## breaking of the Si-O bond in a cluster model of SiO2, Si(OH)2F-OSiH3, on reaction with HF2⁻ in the aqueous phase, explicit solvation by 2 further H2O, 1 mol dm⁻³ etchant, by an associative mechanism
ωB97M-V/SMD//B3LYP-D4 results
remark: this method missed its lab check
G(reactant complex) − G(separated reactants) at 25 °C: 5.3 kJ mol⁻¹
ΔG_TS1 relative to the sum of the isolated reactants (Si–F bond making, T = 25 °C): 19.6 kJ mol⁻¹
ΔG(INT1, adduct) at 25 °C relative to separated reactants: 8.0 kJ mol⁻¹
Gibbs free energy change from the separated reactants to the second intermediate, an adduct, at 25 °C: 26.0 kJ mol⁻¹
ΔG of the product complex vs. separated reactants (25 °C): -6.7 kJ mol⁻¹

## disilicon dinitride oxide (Cmc21), Fe_Si, total spin moment of 5 μB in the -1 charge state and 4 μB in the -2 charge state
HSE06 results
(2−/−) charge transition level above the VBM: 4.65 eV
(2−/−) charge transition level below the CBM: 1.95 eV

## CH_Se in free-standing monolayer 1T-ZrSe2
r2SCAN+rVV10 results
q at EF = E_VBM + Eg/2: -1 e

## zincite (zinc monoxide), N_O-Na_Zn associate, charge +2, spin 1, about C1 symmetry, nucleus: Zn with 3 O at 1.93 Å and 1 N at 2.08 Å, 2.08 Å from the atom with the most spin
DD-PBE0 on HSE06 geometries results
remark: the isotropic part lacks core polarization
⁶⁷Zn isotropic hyperfine interaction A_iso: 6.90 MHz
axial component (A∥ − A_iso)/2 of the ⁶⁷Zn hyperfine tensor: 3.31 MHz

## restructured fluorinated β-phase Ga2O3(010) slab with bridging and terminal F, 0.7 O per square nanometre each swapped for 2 F, reaction O(surface) + F2(g) → 2 F(surface) + 1/2 O2(g), surface area of 1.37 nm² per cell
HSE06//r2SCAN+rVV10 results
remark: not checked against measurements; a rebuilt layer, which a real surface needn't reach
mean energy of reaction for building up this coverage from zero: -3.92 eV

## HfO2 (amorphous, surface OH: 6.7 nm⁻²), band of the bend of OH bonded to two Hf (the 3rd highest in wavenumber of 5 such; one mode per cell) at the reacting site before the step O-HfCl3* + H2O → O-HfCl2(OH)* + HCl (earlier: HfCl4 binds at O-H and loses Cl as HCl), in-plane cell area of 1.2 nm²
PBEsol results
remark: such values missed their lab check in r2SCAN+rVV10; one small patch, and a learned potential made the glass
band position (harmonic approximation): 868 cm-1

## gaseous CoCp(CO)(NCMe), name: (acetonitrile)(carbonyl)(cyclopentadienyl)cobalt
PBE0-D3(BJ)//ωB97X-D3(BJ) results
remark: not checked against measurements; the double hybrid and the other functionals disagree; a ground state's spin is unsure; the ion may have a lower form
adiabatic electron affinity (anion is a weakly bound complex of fragments): 0.88 eV

## ruthenium monoaluminide (Pm-3m), platinum atoms randomly occupying ruthenium lattice sites, concentration 6% on the ruthenium sublattice, 2.8 per 100 sites overall, frozen ions, orientationally averaged
PBEsol + Kubo-Greenwood results
ρ0: 4.1 μΩ·cm
ρ_res/c (c = defect concentration): 1.4 μΩ cm per % of sites